Computed values

| Crystal | Symmetry | Method | Result |
|---|---|---|---|
| KNF6 | R-3m | DFT (r2SCAN) | hole eff. mass (ab plane) 8.4 m_e; hole eff. mass (c direction) 4.6 m_e |
| PTeCl9 | Ima2 | r2SCAN+rVV10 | hole eff. mass (c direction) 1.3 m_e; effective hole mass parallel to b 1.4 m_e; hole effective mass along a 4.0 m_e |
| CdAlRhO4 | P4_122 | DFT (r2SCAN) | hole eff. mass (ab plane) 16 m_e; hole eff. mass (c direction) 9.2 m_e |
| zinc selenite | Pnma | DFT (r2SCAN) | effective hole mass parallel to b 1.9 m_e; hole eff. mass (c direction) 3.1 m_e; hole effective mass along a 3.8 m_e |
| Cs2AcIO6 | R-3m | DFT (r2SCAN) | hole eff. mass (ab plane) 11 m_e |
| Rb2InBr3 | C2/c | r2SCAN+rVV10 | effective hole mass parallel to b 0.40 m_e; effective mass of holes at 10° to the c-axis 14 m_e |
| BaMgRu2O8 | P-3 | DFT (r2SCAN) | hole eff. mass (ab plane) 22 m_e |
| LuCu2ScO2Se2 | P4mm | DFT (r2SCAN) | hole eff. mass (ab plane) 0.58 m_e; hole eff. mass (c direction) 2.9 m_e |
| Sr3AlP3 | Pnma | r2SCAN+rVV10 | effective hole mass parallel to b 0.37 m_e; hole eff. mass (c direction) 2.0 m_e; hole effective mass along a 3.5 m_e |
| C14H10F2O4S2 | P-1 | r2SCAN+rVV10 | effective hole mass m_h parallel to [101] 4.1 m_e; hole band mass in a direction inclined at 23° to [100] 20 m_e |
| CaMnTeO6 | P-31c | r2SCAN+U | hole eff. mass (ab plane) 11 m_e; hole eff. mass (c direction) 4.9 m_e |
| copper sulfate | P-1 | DFT (r2SCAN) | hole effective mass at 11° from [011] 1.8 m_e; hole effective mass at 20° from [1−10] 3.2 m_e; hole effective mass at 13° from [11−1] 4.3 m_e |
| CaHf15O31 | P1 | DFT (r2SCAN) | hole effective mass at 21° from [1−1−1] 2.1 m_e; hole effective mass at 21° from [1−11] 3.5 m_e; hole effective mass at 18° from [110] 30 m_e |
| Bi4MnSe7 | C2/m | r2SCAN+rVV10 | hole effective mass at 16° from [10−1] 0.95 m_e; hole effective mass at 12° from [101] 1.1 m_e; effective hole mass parallel to b 1.9 m_e |
| Ce4ZrO10 | R-3m | DFT (r2SCAN) | hole eff. mass (ab plane) 2.0 m_e |
| Sm3AgSiS7 | P6_3 | DFT (r2SCAN) | hole eff. mass (ab plane) 0.95 m_e; hole eff. mass (c direction) 3.8 m_e |
| Rb3Sr(PO4)2 | C2/m | DFT (r2SCAN) | hole effective mass at 16° from [101] 3.1 m_e; effective hole mass m_h parallel to [10−1] 21 m_e; effective hole mass parallel to b 25 m_e |
| Ba4Ru2WO12 | R3m | DFT (r2SCAN) | hole eff. mass (ab plane) 2.3 m_e; hole eff. mass (c direction) 25 m_e |
| ErBiW2O9 | Pnma | DFT (r2SCAN) | hole eff. mass (c direction) 2.4 m_e; effective hole mass parallel to b 3.4 m_e |
| La3TiSe6 | Cmc2_1 | r2SCAN+rVV10 | hole eff. mass (c direction) 9.6 m_e; hole effective mass along a 33 m_e; effective hole mass parallel to b 41 m_e |
| Ba5Nd8Mn4O21 | I4/m | r2SCAN+U | hole eff. mass (ab plane) 22 m_e; hole eff. mass (c direction) 13 m_e |
| MgFeTi(PO4)3 | R3c | r2SCAN+U | hole eff. mass (ab plane) 1.9 m_e; hole eff. mass (c direction) 14 m_e |
| LiTeO2Cl | P21/m | r2SCAN+rVV10 | hole effective mass at 6° from [10−1] 0.74 m_e; effective hole mass parallel to b 4.4 m_e; hole effective mass at 7° from [101] 12 m_e |
| (HCl)(Cl2) | P-1 | r2SCAN+rVV10 | hole effective mass at 24 degrees from the direction perpendicular to the bc plane 1.6 m_e; hole effective mass at 16° from [1−1−1] 3.5 m_e; m_h* (18° from c*) 23 m_e |